Calculated properties

At the DFT-PBEsol level, a (110) film of TiTaMnIr (about 9 Å thick, with Co for the outermost Ir) shows a theoretical bandgap of 0.0 eV.